Calculated properties

NaAlC (P4/nmm, no. 129) by DFT-HSE06 → calculated E$_g$^dir 3.01 eV
H$_8$Si$_{12}$C$_4$O$_{23}$F$_2$ (P1, no. 1) by DFT-HSE06 → calculated E$_g$^dir 6.10 eV
K$_4$SeS (P4/mmm, no. 123) by DFT-HSE06 → calculated E$_g$^dir 3.09 eV, calculated band gap including spin-orbit coupling 3.00 eV, ρ$_{calc}$ 2.05 g/cc, energy relative to the most stable decomposition products 3 meV/atom
Ca$_2$SnSb(SO$_4$)$_6$ (R3, no. 146), non-spin-polarized by r2SCANh → calculated E$_g$^dir 2.70 eV, ρ$_{calc}$ 2.95 g/cc
magnesium zirconate (MgZrO$_3$) (R3c, no. 161) by DFT-HSE06 → calculated E$_g$^dir 6.46 eV
LiGeSi$_3$As$_4$ (Cm, no. 8) by DFT-HSE06 → calculated E$_g$^dir 2.09 eV
ReO2 (Pbcn) by DFT-HSE06 → calculated E$_g$^dir 1.50 eV
Hg$_3$Zr$_2$Ti$_3$Br$_{10}$ (Cm, no. 8) by DFT-HSE06 → calculated E$_g$^dir 1.08 eV, calculated band gap including spin-orbit coupling 1.01 eV
RbGaSe$_3$ (R$\bar{3}$, no. 148) by DFT-HSE06 → calculated E$_g$^dir 2.61 eV
Cs$_4$Zn$_3$As$_2$S$_2$ (C2/m, no. 12) by HSE06+D3 → calculated E$_g$^dir 2.40 eV, calculated band gap including spin-orbit coupling 2.27 eV, ρ$_{calc}$ 4.96 g/cc, energy relative to the most stable decomposition products 18 meV/atom
NiSnTeO$_6$ (P$\bar{3}$1c, no. 163) by DFT-HSE06 → calculated E$_g$^dir 2.31 eV, ρ$_{calc}$ 6.76 g/cc, energy relative to the most stable decomposition products 43 meV/atom
CsNaLiAlO$_3$ (C2/m, no. 12) by PBE0 → calculated E$_g$^dir 5.51 eV, ρ$_{calc}$ 3.63 g/cc
Zn3TeSe2 (P3m1) by DFT-HSE06 → calculated E$_g$^dir 1.38 eV, calculated band gap including spin-orbit coupling 1.07 eV
NaLi$_2$SF (P6$_3$/mmc, no. 194) by DFT-HSE06 → calculated E$_g$^dir 4.47 eV
strontium fluoroberyllate (SrBeF$_4$) (P2$_1$/c, no. 14) by DFT-HSE06 → calculated E$_g$^dir 10.06 eV
Rb$_4$Tl$_2$PbHg$_8$CdS$_{16}$ (P1, no. 1) by DFT-HSE06 → calculated E$_g$^dir 2.44 eV
LuTe$_2$ (C2/m, no. 12) by DFT-HSE06 → calculated E$_g$^dir 1.42 eV, calculated band gap including spin-orbit coupling 0.57 eV
Mn2Fe(CN)6 (P-31m) by DFT-HSE06 → calculated E$_g$^dir 4.93 eV
TaVO$_4$ (Cmmm, no. 65) by DFT-r2SCAN → calculated E$_g$^dir 0.84 eV
RaSnO$_3$ (Pm$\bar{3}$m, no. 221) by DFT-HSE06 → calculated E$_g$^dir 2.35 eV
BaSrCeO$_4$ (Pnma, no. 62) by r2SCANh → calculated E$_g$^dir 3.05 eV, ρ$_{calc}$ 5.92 g/cc, energy relative to the most stable decomposition products 53 meV/atom
Sr$_3$Ga$_3$Ge$_2$TaO$_{14}$ (P321, no. 150) by DFT-HSE06 → calculated E$_g$^dir 5.41 eV, calculated band gap including spin-orbit coupling 5.33 eV
TaReO$_6$ (P2$_1$, no. 4) by DFT-HSE06 → calculated E$_g$^dir 2.49 eV
RbAc$_4$Sb$_3$S$_2$ (R3m, no. 160) by DFT-HSE06 → calculated E$_g$^dir 1.04 eV, calculated band gap including spin-orbit coupling 0.35 eV
PbMg$_2$O$_4$ (P4$_1$22, no. 91) by DFT-HSE06 → calculated E$_g$^dir 2.93 eV
B$_9$C$_2$N$_9$ (P$\bar{6}$m2, no. 187) by DFT-HSE06 → calculated E$_g$^dir 0.11 eV
Sb4B3N3 (P321) by DFT-r2SCAN → calculated E$_g$^dir 0.54 eV
Cu$_2$BeGeSe$_4$ (I$\bar{4}$, no. 82) by DFT-HSE06 → calculated E$_g$^dir 1.49 eV, calculated band gap including spin-orbit coupling 1.33 eV
CrSn$_2$O$_4$(PO$_4$)$_2$ (P2$_1$/c, no. 14) by DFT-HSE06 → calculated E$_g$^dir 3.62 eV, calculated band gap including spin-orbit coupling 3.62 eV
Ruddlesden–Popper Ba$_3$Zr$_2$O$_7$ by DFT-HSE06 → calculated E$_g$^dir 4.86 eV
CsPa$_3$O$_2$N$_4$ (C2/m, no. 12) by r2SCAN+rVV10 → calculated E$_g$^dir 2.11 eV
SnSe2 (C2/m) by r2SCAN+rVV10 → calculated E$_g$^dir 0.89 eV [measured: SnSe2 (CdI2 type, P-3m1): smallest direct gap = 1.62 eV (single crystal, 300 K, forbidden direct transitions, optical absorption edge)]